DFT results

crystal	space group	method	remark	mixing energy relative to AgZnInTe3 and AgZnInSe3 in the Cm structure [meV atom⁻¹]
Ag2Zn2In2TeSe5	P1, triclinic	LDA	doubtful: it includes the strain energy of another functional's geometry	5.137
Ag2Zn2In2Te3Se3	P1, triclinic	HISS	-	13.45